| formula | system | functional | r(Hf-OH) [Å] | length of the shortest Hf–OH₂ bond [Å] | maximum Hf–O(water) bond length [Å] |
|---|---|---|---|---|---|
| aqueous [Hf(OH)2(H2O)6]²⁺ ion | dodecahedral, singlet | B3LYP-D4/C-PCM with no outer waters | 2.015 | 2.299 | 2.370 |